Computed values

With hybrid DFT (HSE06), we obtain for Si on As's site with added H near the interface of Al2O3 on As-terminated In0.5Ga0.5As(001) (interface 1 (Al2O3 on the upper As-terminated In0.5Ga0.5As(001) face), 3.8 Å into the In0.5Ga0.5As) (remark: one site in one model; not checked against measurements) a binding energy of H relative to an interstitial H 9.1 Å into the In0.5Ga0.5As, EF at the VBM of In0.5Ga0.5As (positive = bound) of 0.96 eV, an energy gained by moving H from an interstitial site 9.1 Å into In0.5Ga0.5As to the bound site, EF at the gap centre of In0.5Ga0.5As of 0.96 eV and a ΔEb (positive if bound) with respect to H_i 9.1 Å deep in the In0.5Ga0.5As, EF = E_CBM(In0.5Ga0.5As) of 0.96 eV.